When the gallium–oxygen pair, where gallium replaces silicon and oxygen is displaced from the center of a vacant nickel site, in NiSi [Pnma] (MnP-type structure, 96-site supercell) is calculated with RPBE on rescaled r2SCAN geometries (remark: not checked against measurements; may include binding to the vacancy beside O; only an order of magnitude, with no vibrational entropy), the log10 of the equilibrium association constant K = [XY]/([X][Y]) in dilute solution at 100 °C (pair and free-solute concentrations per host atom) is 3.3 and the log10 of the equilibrium association constant K = [XY]/([X][Y]) in dilute solution at 400 °C (pair and free-solute concentrations per host atom) is 2.2.
When the reaction Ru(C2H5)Cp(CO)2* → RuCp(CO)2* + C2H5* on Ru(10-11) is calculated with r2SCAN+rVV10//rev-vdW-DF2 (remark: the same calculation in rev-vdW-DF2 missed its lab check), the activation energy (E_a) relative to the adsorbed reactant state is 1.04 eV.
We ran ωB97M-V/SMD//B3LYP-D4 with no outer waters on the aqueous conversion of [In(C2H3O2)3(H2O)3] (octahedral, singlet, ligand bound by 3 carboxyl O) to [In(C2H3O2)3(H2O)2] (pentagonal bipyramidal, singlet, ligand bound by 5 carboxyl O) (balanced by liquid water; ligand, in any protonation state: acetate) (remark: not checked against measurements) and found that its Gibbs energy change under standard-state conditions at 25 °C is -6.3 kJ mol⁻¹.
When a Ga atom (bonded to 4 O; to 5 O without the defect; 3.04 Å from the defect) at interstitial H (charge +1; as a hydroxyl; nearest metals Ga at 2.3 Å, Zn at 2.5 Å, Ga at 2.7 Å, In at 2.7 Å and Ga at 3.0 Å) in amorphous oxide with a metal composition of In:Ga:Zn = 3:2:1 is calculated with r2SCAN meta-GGA (remark: such values missed their lab check; a learned potential made the glass; the sign means little, as η is near 1), the C_Q(⁷¹Ga) is -16.1 MHz and the electric field gradient asymmetry parameter is 1.
We ran DFT (PBEsol) on the band of the O-H stretch of OH bonded to Hf (the highest in wavenumber of 3 such; one mode per cell) at the reacting site before the step Hf-O-H* + AlMe3 → Hf-O-AlMe2* + CH4 (earlier: HfCl4 binds at O-H and loses Cl as HCl, then H2O replaces the grafted group's Cl with OH, releasing HCl (three times)) on (101) surface of α-cristobalite SiO2 with 4.9 Q³ silanols/nm² (slab model with a cell area of 1.6 nm²) (remark: such values missed their lab check in r2SCAN+rVV10) and found that its harmonic vibrational wavenumber ν̃ is 3828 cm⁻¹.
We ran RPBE on S substituting for Al at the Σ3 (111)[1-10] symmetric tilt grain boundary in CsCl-type IrAl (one solute atom per 0.62 nm²) (remark: not checked against measurements) and found that its ΔE_seg for the lowest-energy segregation site, bulk IrAl substitutional reference (negative = attractive) is -1.49 eV.
We ran RPBE//r2SCAN+rVV10 on the reaction AsH3(g) → AsH2* + H* (dissociative adsorption; AsH2 goes to the Ge atom and H to the Sn atom) at the two atoms of one dimer (bare Ge and bare Sn) on otherwise H-saturated Ge(001)(2×1) (2.56 nm² simulation cell) (remark: r2SCAN+rVV10 missed its lab check on barriers; a lower path may exist) and found that its activation barrier relative to the adsorbed state is 0.81 eV, its transition-state energy relative to the separated reactants is 0.59 eV and its reverse barrier height E_b,rev is 1.38 eV.
When a single Ni adatom on Ir(110) is calculated with r2SCAN+rVV10 (remark: this method missed its lab check on metal adatoms; the program warned about an electronic state; the slab's magnetism may be an artefact), the E_ad, free-atom reference (negative for exothermic adsorption) is -4.912 eV.
When an N vacancy complexed with H near the interface of coherently strained Al0.25Ga0.75N on GaN(0001) (1.0 Å into the Al0.25Ga0.75N from interface 1, the Ga face, (0001), of GaN against Al0.25Ga0.75N) is calculated with r2SCAN meta-GGA (remark: one site in one model; not checked against measurements), the binding energy (positive if bound) relative to interstitial H 5.0 Å into the Al0.25Ga0.75N (Fermi level at the CBM of GaN) is 1.80 eV.
When an O atom (bonded to 2 Ga and 1 Zn; 2.62 Å from the defect) at an O vacancy holding one H (charge -1; as H on metal; the missing O was bonded to 2 Ga and 2 Zn; nearest metals Ga at 1.8 Å, Zn at 2.1 Å, Zn at 2.1 Å, Ga at 2.4 Å and Ga at 3.3 Å) in amorphous Ga-Zn oxide (Ga:Zn = 2:1) is calculated with LAK on r2SCAN geometries (remark: such values missed their lab check; a learned potential made the glass; metals trap two of the electrons; includes a lasting rearrangement of the glass), the NQCC C_Q for ¹⁷O is 4.59 MHz.
We ran RPBE on rescaled rev-vdW-DF2 geometries on Pd substituting for one Al atom at a depth of 4.0 Å in Al-terminated Al3Ta(110) (remark: the same calculation in rev-vdW-DF2 missed its lab check on pure metals) and found that its reaction energy ΔE for host + Pd(s) → Pd-substituted host + Al(s) is 0.34 eV.
When Ag_Al in wurtzite AlN (charge +1, spin 3/2, about C3v symmetry, nucleus: N with 4 Al at 1.88 to 1.89 Å, 4.78 Å from the atom with the most spin, mean of 3 alike) is calculated with DD-PBE0 on HSE06 geometries, the isotropic part of the nitrogen-14 hyperfine tensor is 0.72 MHz, the nitrogen-14 anisotropic hyperfine parameter (A∥ − a)/2 is 0.51 MHz, the C_Q(¹⁴N) is -0.05 MHz and the net spin within the atom's Voronoi cell is 0.025 electrons.
When an O atom (neighbours In at 2.09 Å (which has 4 O), In at 2.15 Å (6 O), In at 2.16 Å (3 O); 2.3 Å from the defect) at an O vacancy (charge 0; the missing O was bonded to 2 In and 2 Zn; nearest metals In at 1.7 Å, Zn at 2.2 Å, In at 2.4 Å, Zn at 2.6 Å and Zn at 3.3 Å) in amorphous InZnO_x (In/Zn = 2/1) is calculated with LAK with a full core hole on r2SCAN geometries (remark: such values missed their lab check; a learned potential made the glass), the oxygen K-edge absorption threshold shift ΔE relative to the same atom in the absence of the defect is -0.59 eV and the O K-edge absorption centroid shift relative to the same atom without the defect is -0.12 eV.
When an O atom (bonded to 1 In, 1 Ga and 2 Zn; 3.04 Å from the defect) at an O vacancy (charge 0; the missing O was bonded to 3 In and 1 Zn; nearest metals In at 1.8 Å, Zn at 2.1 Å, In at 2.3 Å, In at 2.3 Å and Ga at 3.3 Å) in amorphous oxide with a metal composition of In:Ga:Zn = 2:1:1 is calculated with r2SCAN meta-GGA (remark: such values missed their lab check; a learned potential made the glass), the NQCC C_Q for ¹⁷O is 4.44 MHz and the electric field gradient asymmetry parameter is 0.44.
When a single oxygen vacancy near the interface between (100)-oriented orthorhombic HfO2 and the amorphous SiO2 beneath it (located 0.7 Å inside the orthorhombic HfO2 layer from interface 1) is calculated with TASK (remark: one site in one model; shallow levels aren't counted; the defect moves or rebonds away from this site), the lowest-formation-energy charge state at the VBM of orthorhombic HfO2 is 2 e and the favored charge state at E_F = E_C of orthorhombic HfO2 is -2 e.
When a free-standing (0001) La2O3 slab (hexagonal, P-3m1) comprising 4 cation layers (indexed on a 3.9 × 3.9 × 6.1 Å cell, 2×2 supercell, 1 × (3 O replaced by 2 N) on each face per 53 Å² cell) is calculated with r2SCAN+rVV10 (remark: not checked against measurements), the ⟨d_bond⟩ in cation layer 1 from the surface (both faces averaged) is 2.425 Å and the ⟨d_bond⟩ in cation layer 2 from the surface (both faces averaged) is 2.445 Å.